Computed values

With r2SCAN+rVV10, we obtain for Br1 F5 in I4, tetragonal a volume of 13.8 Å³/atom.